Crystal; Case; Theory; max. bond angle F-Sn-N [°]
gaseous SnF4(NMe3)⁻; doublet, anion of: tetrafluoro(trimethylamine)tin; ωB97X-D3(BJ); 172